Calculated properties

fluorinated (-111) surface of monoclinic HfO2 with 18.3 F atoms per nm², F atom (bonded to Mo; F-Mo 1.81 Å) of intact adsorbed MoF6, adsorbed at a surface density of 0.76 × 10¹⁴ per cm² by r²SCAN on r²SCAN+rVV10 geometries (remark: the surface is metastable, as it has a lower form; a bond of the surface opens; less sure, as electrons probably drifted into a level that the hole pulls down) => Bader charge of F (with the core hole, counting its charge) 0.08 e, adsorbate's gain of Bader electrons with the core hole (which overstates the charge transfer) 0.19
monoclinic ZrO2 in P21/c, Ir on Zr's site, charge 0, spin 1/2, about C1 symmetry, nucleus: O with 1 Ir at 1.94 Å and 2 Zr at 2.07 to 2.19 Å, 1.94 Å from the atom with the most spin by HSE => isotropic ¹⁷O hyperfine coupling a -9.16 MHz, axial ¹⁷O hyperfine coupling b (A∥ = a + 2b) -15.4 MHz, quadrupole coupling eQVzz/h of ¹⁷O -5.36 MHz, field-gradient asymmetry η 0.69, net spin on the atom (in its Voronoi cell) 0.087 electrons, net s spin on the atom (in its PAW sphere) 0.001 electrons
amorphous In-Zn-O with In:Zn = 1:5, Zn atom (bonded to 3 O; to 4 O without the defect; 1.78 Å from the defect) at an O vacancy (charge 0; the missing O was bonded to 4 Zn; nearest metals Zn at 1.6 Å, Zn at 1.8 Å, Zn at 1.8 Å, Zn at 2.2 Å and Zn at 2.7 Å) by HSE06 on r²SCAN geometries (remark: such values missed their lab check; a learned potential made the glass; it may ionize in a larger cell) => quadrupole coupling C_Q of ⁶⁷Zn 13.0 MHz
aqueous cleavage of the Hf-O bond of Hf(OH)3-OY(OH)2(H2O) (a cluster model of doped or mixed HfO2) by water, extra explicit H2O: 3, medium: pure water, reaction: hydrolysis by PBE0-D3(BJ)/SMD//B3LYP-D4 (remark: this method missed its lab check; the metal has fewer neighbors than in many solids, so may react far more easily than its film; the metal may hold too few waters; ωB97M-V's barriers on metals are below measured ones; forms with a further bridge, which can be much lower, were left out) => Gibbs energy barrier at 25 °C (largest rise from the reactants or any minimum reached first) 50.6 kJ/mol, log10 of the Eyring rate per bond in s⁻¹ (25 °C, in pure water) 3.9
amorphous In-Ga-Zn oxide (In:Ga:Zn = 3:2:1), In atom (bonded to 5 O; 2.68 Å from the defect) at interstitial H (charge -1; as H on metal; nearest metals In at 1.9 Å, In at 2.2 Å, In at 2.7 Å, In at 2.8 Å and Ga at 2.9 Å) by LAK on r²SCAN geometries (remark: such values missed their lab check, which had only other elements; a learned potential made the glass; usually not the lowest form at this charge) => quadrupole coupling C_Q of ¹¹⁵In 267 MHz
cubic aluminum antimonide, Ag_Al, chemical potentials referenced to the elemental phases by r²SCAN+rVV10 with HSE06 band edges (remark: not checked against measurements) => formation energy with Fermi level in mid gap 1.80 eV, most stable charge with Fermi level in mid gap -2 e
ZrSi2 in Cmcm, Bi on Zr's site by RPBE on r²SCAN geometries (remark: not checked against measurements) => solution energy (against bulk Bi and bulk Zr) 5.45 eV
F-terminated Si(110) with one F per top-layer Si atom, etch step (*Si)SiF3 + Br(g) → *Si• + SiBrF3(g) (Br• breaking the last Si-Si back bond; once the site has reacted with 2 F2), 1.25 nm^2 surface supercell by HSE06-D3(BJ)//r²SCAN+rVV10 with a CCSD(T) cluster correction (remark: this method missed its lab check on barriers; a lower path may exist; semilocal DFT tends to lower or remove radicals' barriers) => activation barrier (from the adsorbed state) 0.81 eV, overall barrier (largest rise from any state to a later one, desorption included) 0.81 eV
ruthenium (Ru) in P63/mmc, cleavage along a (0001) plane doped with Pt at Ru sites, Γ_Pt = 3.95 nm⁻² (1 per 4 primitive 2D cells), cell charge q = 0, cleaved between atomic planes spaced by 2.13 Å by PBEsol on rescaled r²SCAN geometries (remark: the same calculation in r2SCAN missed its lab check) => change in the relaxed work of separation per Pt atom (its segregation energy from the crystal to the new surface, negative if it embrittles) -0.80 eV, relative change in the relaxed work of separation (from the pure crystal's) -8.3 %
F_i near the a-HfO2/a-InGa3Zn2O8 interface, host a-InGa3Zn2O8, depth from interface 1: 5.4 Å, bonded neighbors: 1 Ga at q = +1, 2 Zn at q = -1 by TASK (remark: one site in one model; the glass itself may hold the carrier; includes a wider rearrangement of the stack; involves a charge at which the stack's own anions bond to each other; the defect moves or rebonds away from this site; the same calculation in HSE06 missed its lab check) => transition level above valence band of amorphous InGa3Zn2O8 (+1/-1) 0.61 eV
wurtzite gallium nitride, As_N-Li_i pair, minimum-energy configuration at every charge state by DD-r²SCAN (remark: the pair may not be bound; not checked against measurements) => lowest principal value of the elastic dipole (positive if it expands the crystal) (charge +2, Fermi level at the valence band top) 25.9 eV, middle principal value of the elastic dipole (positive if it expands the crystal) (charge +2, Fermi level at the valence band top) 28.6 eV, highest principal value of the elastic dipole (positive if it expands the crystal) (charge +2, Fermi level at the valence band top) 31.4 eV
aqueous silicon–hydrogen bond oxidation in the SiH(SiH3)F–H cluster model of Si with HO2⁻ as the oxidant, extra explicit H2O: 3, etchant: 1 mol/L, reaction type: multistep oxidation by ωB97M-V/C-PCM//B3LYP-D4 (remark: this method missed its lab check; probably too high, as this functional overestimates saddles with a long O-O bond) => Gibbs energy of the second transition state relative to the separated reactants (H-O forms, Si-H breaks, O-O breaks and H transfer, 25 °C) 35.9 kJ/mol
Mo(110) with no preadsorbed species, band of the twist of CH2 bonded to C and three Mo (mixed with the antisymmetric deformation of CH3 bonded to C; rock of CH3 bonded to C; one mode per cell) at the reacting site before the step Et* → CH2=CH2* + H* (earlier: Et is adsorbed alone), supercell cross-section 1.1 nm² by r²SCAN+rVV10 (remark: not checked against measurements) => infrared intensity (per cell, field normal to the surface) 0.0 km/mol
a free-standing (101) film of 6 cation layers cut from tetragonal (P42/nmc) Hf0.5Zr0.5O2, indexed on a 3.6 × 3.6 × 5.2 Å cell, Hf and Zr in alternate planes, bare, doped with 1 Ta for Hf and 1 N for O per 45 Å² cell, dopants in the outermost cation layer by one-shot HSE06 on r²SCAN+rVV10 orbitals and geometries (remark: not checked against measurements; the doped film is only metastable) => solution energy (taking up monoclinic TaON and giving off monoclinic HfO2) 0.039 eV per Ta
Rh in Fm-3m, randomly placed Mo atoms on Rh sites, 2.9 per 100 lattice sites, atoms at rest, averaged over directions by PBEsol + Kubo-Greenwood => residual resistivity 6.1 μΩ cm, residual resistivity per defect concentration 2.1 μΩ cm per % of sites
divanadium nitride (V2N) in P-31m, one F atom captured by the V monovacancy, F coordination: 3 V + 1 N, incl. E_f of the V vacancy, μ_F from F2(g), μ_V from elemental V by RPBE on rescaled r²SCAN geometries (remark: not checked against measurements) => solution energy (without zero-point energy) 0.59 eV, solution energy (with zero-point energy from r2SCAN) 0.62 eV